First-principles data

Ga–P bond oxidation in Ga(OH)₂(H₂O)-PH₂ (GaP model cluster) by aqueous HO₂⁻, stepwise oxidation mechanism, 3 additional explicit waters, etchant concentration 1 mol/L
functional: r2SCAN-D4/SMD//B3LYP-D4
remark: this method missed its lab check; the change with temperature is unreliable; B3LYP-D4 and ωB97M-V disagree, so the saddle may be misplaced; the metal has fewer neighbors than in many solids, so may react far more easily than its film; the metal may hold too few waters; ωB97M-V's barriers on metals are below measured ones
log10 of the per-bond transition state theory rate in s⁻¹ at 80 °C in 1 M etchant: 4.6

breaking of the Ge-O bond in a cluster model of GeO₂, Ge(OH)₃-OGe(OH)₃, on reaction with HBr in the aqueous phase, associative mechanism, 3 additional explicit waters, preformed etchant complex at 1 mol/L
functional: r2SCAN-D4/SMD//B3LYP-D4
remark: this method missed its lab check; the change with temperature is unreliable
log₁₀(k_TST/s⁻¹) per bond (80 °C, [preassociated etchant] = 1 M): 5.9

the aqueous oxidation of the Si-Ge bond of SiH2(GeH3)-GeH3 (a cluster model of SiGe) by peracetic acid, 3 further explicit waters, etchant at 1 mol/L, one-step oxidation
functional: PBE0-D3(BJ)/SMD//B3LYP-D4
remark: this method missed its lab check; the change with temperature is unreliable; ωB97M-V's barriers for Ge and SiGe are far above those from measured etch rates
log10 of the per-bond transition state theory rate in s⁻¹ at 80 °C in 1 M etchant: -4.2

aqueous cleavage of the Hf-O bond of Hf(OH)3-OZr(OH)3 (a cluster model of doped or mixed HfO2) by F⁻, 3 extra explicit H2O, [etchant] = 1 M, incoming ligand coordinates to the metal first
functional: r2SCAN-D4/SMD//B3LYP-D4
remark: this method missed its lab check; the change with temperature is unreliable; the metal has fewer neighbors than in many solids, so may react far more easily than its film; the metal may hold too few waters; ωB97M-V's barriers on metals are below measured ones; forms with a further bridge, which can be much lower, were left out
log10 of the per-bond transition state theory rate in s⁻¹ at 80 °C in 1 M etchant: 4.3